Task: estimate the r2SCAN shifted to the HSE06 gap + spin-orbit coupling result for AgBiOTe (P4/nmm).
Answer: refractive index at 589 nm (E ⊥ c) 3.77 and refractive index at 589 nm for light polarized along c 4.68

Q: What does r2SCAN+rVV10 shifted to the HSE06 gap give for RaAl₂S₄ (Cccm)?
A: The a-axis refractive index at 589 nm is 2.11, the real part of the refractive index for E ∥ b at 589 nm is 2.07 and the refractive index at 589 nm for light polarized along c is 2.07.

Task: estimate the r2SCAN+rVV10 shifted to the HSE06 gap result for PtC₈H₁₂S₄ (P1̄).
Answer: index of refraction at 34° to the b-axis for a wavelength of 589 nm 0.10, index of refraction at 59° to the b-axis for a wavelength of 589 nm 1.64 and index of refraction at 589 nm along a principal axis tilted 14° from a 2.29

Q: What does r2SCAN shifted to the HSE06 gap give for PbGaIO6 (P312)?
A: The refractive index at 589 nm (E ⊥ c) is 2.05 and the refractive index at 589 nm for light polarized along c is 2.09.

Q: What does r2SCAN+rVV10 shifted to the HSE06 gap give for C₁₂H₂₀CuN₁₀O₆ (P1̄)?
A: The index of refraction at 589 nm along a principal axis tilted 47° from a is 1.48, the index of refraction at 23° to the b-axis for a wavelength of 589 nm is 1.81 and the refractive index n for 589 nm light polarised at 50° to the c axis is 1.84.

Task: estimate the r2SCAN+U shifted to the HSE06 gap result for Cs₂Cu₃CoF₁₀ (P1̄).
Answer: index of refraction at 30° to the b-axis for a wavelength of 589 nm 1.51, refractive index n for 589 nm light polarised at 52° to the c axis 1.56 and refractive index n for 589 nm light polarised at 42° to the c axis 1.58

Task: estimate the r2SCAN+rVV10 shifted to the HSE06 gap result for CsTlPdCl₄ (Pmmm).
Answer: a-axis refractive index at 589 nm 1.76, real part of the refractive index for E ∥ b at 589 nm 1.95 and refractive index at 589 nm for light polarized along c 1.92

Q: What does r2SCAN shifted to the HSE06 gap give for ordered Mg₀.₅Cd₀.₅S (R3m)?
A: The refractive index at 589 nm (E ⊥ c) is 2.21 and the refractive index at 589 nm for light polarized along c is 2.22.

Task: estimate the r2SCAN+rVV10 shifted to the HSE06 gap result for NaAg₂SbCl₈ (P1̄).
Answer: index of refraction at 589 nm along a principal axis tilted 46° from a 1.70, refractive index n for 589 nm light polarised at 19° to the c axis 2.34 and index of refraction at 42° to the b-axis for a wavelength of 589 nm 2.75

Q: What does r2SCAN+rVV10 shifted to the HSE06 gap give for Cs₂Ce₂PaS₆ (C2/m)?
A: The index of refraction at 589 nm for light polarized perpendicular to the ab-plane is 2.07, the a-axis refractive index at 589 nm is 2.23 and the real part of the refractive index for E ∥ b at 589 nm is 2.29.

Q: What does r2SCAN+rVV10 shifted to the HSE06 gap give for Rb₂GeBr₄ (I4/mmm)?
A: The refractive index at 589 nm (E ⊥ c) is 2.40 and the refractive index at 589 nm for light polarized along c is 2.03.

Q: What does r2SCAN shifted to the HSE06 gap + spin-orbit coupling give for CsTlAg₂Cl₄ (I222)?
A: The a-axis refractive index at 589 nm is 1.98, the real part of the refractive index for E ∥ b at 589 nm is 1.97 and the refractive index at 589 nm for light polarized along c is 1.92.

Task: estimate the r2SCAN+rVV10 shifted to the HSE06 gap result for Rb₂USe₃S (Immm).
Answer: a-axis refractive index at 589 nm 1.73, real part of the refractive index for E ∥ b at 589 nm 1.96 and refractive index at 589 nm for light polarized along c 2.56

Q: What does r2SCAN shifted to the HSE06 gap give for Zn₃Al₂SeS₅ (R3)?
A: The refractive index at 589 nm (E ⊥ c) is 2.33 and the refractive index at 589 nm for light polarized along c is 2.35.

Task: estimate the r2SCAN shifted to the HSE06 gap result for Li₈NpS₆ (R3̄).
Answer: refractive index at 589 nm (E ⊥ c) 2.15 and refractive index at 589 nm for light polarized along c 2.18

Task: estimate the r2SCAN+U+rVV10 shifted to the HSE06 gap result for NiCl₂F₂ (P4/mbm).
Answer: refractive index at 589 nm (E ⊥ c) 1.91 and refractive index at 589 nm for light polarized along c 1.58

Q: What does r2SCAN+rVV10 shifted to the HSE06 gap give for Fr5AgPoO2 (P4/mmm)?
A: The refractive index at 589 nm (E ⊥ c) is 2.14 and the refractive index at 589 nm for light polarized along c is 2.22.

Q: What does r2SCAN shifted to the HSE06 gap give for K2LiTaO4 (I-4)?
A: The refractive index at 589 nm (E ⊥ c) is 1.72 and the refractive index at 589 nm for light polarized along c is 1.70.

Task: estimate the r2SCAN shifted to the HSE06 gap result for KNbMoO₆ (P3).
Answer: refractive index at 589 nm (E ⊥ c) 2.16 and refractive index at 589 nm for light polarized along c 1.85

Task: estimate the r2SCAN shifted to the HSE06 gap result for NaBiMoO₄(SO₄) (I4̄).
Answer: refractive index at 589 nm (E ⊥ c) 2.10 and refractive index at 589 nm for light polarized along c 2.11

Q: What does r2SCAN+rVV10 shifted to the HSE06 gap give for CaYAuTe₃ (Pnma)?
A: The a-axis refractive index at 589 nm is 3.85, the real part of the refractive index for E ∥ b at 589 nm is 3.57 and the refractive index at 589 nm for light polarized along c is 3.67.

Q: What does r2SCAN shifted to the HSE06 gap + spin-orbit coupling give for Li₂PbGeSe₄ (Cm)?
A: The index of refraction at 589 nm along a principal axis tilted 58° from a is 3.19, the refractive index n for 589 nm light polarised at 18° to the c axis is 3.26 and the real part of the refractive index for E ∥ b at 589 nm is 3.57.

Q: What does r2SCAN shifted to the HSE06 gap give for NaYb(CO₃)₂ (Pmc2₁)?
A: The a-axis refractive index at 589 nm is 1.85, the real part of the refractive index for E ∥ b at 589 nm is 1.93 and the refractive index at 589 nm for light polarized along c is 1.66.

Task: estimate the r2SCAN shifted to the HSE06 gap result for Li₆MoN₄ (P4₂/nmc).
Answer: refractive index at 589 nm (E ⊥ c) 2.43 and refractive index at 589 nm for light polarized along c 2.23

Task: estimate the r2SCAN shifted to the HSE06 gap result for K₂Sc₂TiS₆ (C2/m).
Answer: index of refraction at 589 nm for light polarized perpendicular to the ab-plane 2.40, a-axis refractive index at 589 nm 2.97 and real part of the refractive index for E ∥ b at 589 nm 3.00

Task: estimate the r2SCAN shifted to the HSE06 gap result for Na4Np3PuS8 (R-3m).
Answer: refractive index at 589 nm (E ⊥ c) 2.77 and refractive index at 589 nm for light polarized along c 2.29

Q: What does r2SCAN+rVV10 shifted to the HSE06 gap give for Rb3NaSe2 (Ibam)?
A: The a-axis refractive index at 589 nm is 2.02, the real part of the refractive index for E ∥ b at 589 nm is 2.01 and the refractive index at 589 nm for light polarized along c is 1.98.

Task: estimate the r2SCAN+rVV10 shifted to the HSE06 gap result for YMgScSe₄ (Imma).
Answer: a-axis refractive index at 589 nm 2.72, real part of the refractive index for E ∥ b at 589 nm 2.67 and refractive index at 589 nm for light polarized along c 2.70

Q: What does r2SCAN+U shifted to the HSE06 gap give for EuMn(CO₃)₂ (R3̄)?
A: The refractive index at 589 nm (E ⊥ c) is 1.84 and the refractive index at 589 nm for light polarized along c is 1.67.

Task: estimate the r2SCAN shifted to the HSE06 gap result for BaOs(PO₄)₂ (C2/m).
Answer: refractive index n for 589 nm light polarised at 6° to the c axis 1.88, index of refraction at 589 nm along a principal axis tilted 25° from a 1.93 and index of refraction at 22° to the b-axis for a wavelength of 589 nm 1.97

Q: What does r2SCAN shifted to the HSE06 gap give for RbLuP2S6 (P-1)?
A: The index of refraction at 589 nm along a principal axis tilted 50° from a is 2.21, the index of refraction at 589 nm along a principal axis tilted 43° from a is 2.29 and the refractive index n for 589 nm light polarised at 40° to the c axis is 2.45.

Task: estimate the r2SCAN+rVV10 shifted to the HSE06 gap result for C₁₂H₈ClN₃OS (P1̄).
Answer: refractive index n for 589 nm light polarised at 28° to the c axis 1.69, index of refraction at 589 nm along a principal axis tilted 52° from a 1.98 and index of refraction at 25° to the b-axis for a wavelength of 589 nm 2.05